Calculated properties

La2AuCu (space group Fm-3m)
functional: DFT-PBEsol
bulk modulus K: 68 GPa

Ag2Se (space group P212121)
functional: PET-OMAD-S (machine-learned potential)
bulk modulus K: 75 GPa

Br2ClHRb4 (space group P2/m)
functional: DFT-HSE06
bulk modulus K: 13 GPa

AsCsLi4PRb (space group Pmm2)
functional: PET-MAD-S 1.6+D3(BJ) (machine-learned potential)
bulk modulus K: 21 GPa

Ga2Al2PSb3 (space group Fmm2)
functional: DFT-PBEsol
bulk modulus K: 59 GPa

PdSi2Ti2 (space group Immm)
functional: PET-OMat-S (machine-learned potential)
bulk modulus K: 150 GPa

Mg4AgPt3Sb4 (space group P-43m)
functional: DFT-PBEsol
bulk modulus K: 90 GPa

AlPt2 (space group Cmc2_1)
functional: DFT-PBEsol
bulk modulus K: 211 GPa